Simulation summary

## tetragonal Ca3Mg2Al (space group P4/mmm, #123)
DFT-LDA results
density of states within about 0.4 eV of the Fermi energy: 0.691 states/eV per atom

## monoclinic Hg4Se2STe (space group Pm, #6)
rVV10+U results
cell volume per atom: 31.8 Å³/atom